First-principles data

| crystal | symmetry | case | functional | remark | result |
|---|---|---|---|---|---|
| gaseous AsO2Br⁺ | - | doublet, cation of: bromodioxoarsenic | ωB97X-D3(BJ) | - | max. Hirshfeld spin on any one O atom 0.91; Br Hirshfeld spin population 0.04 |
| cubic Co | Fm-3m | F interstitial (F_{i}), ferromagnetic host, exposed to HF and H2 at 1 bar each, provided no compound precipitates | PBEsol on rescaled RPBE geometries | not checked against measurements | common logarithm of the equilibrium F-to-host atom ratio in solid solution at 100 °C -62.0; common logarithm of the equilibrium F-to-host atom ratio in solid solution at 400 °C -36.3; common logarithm of the equilibrium F-to-host atom ratio in solid solution at 800 °C -24.3 |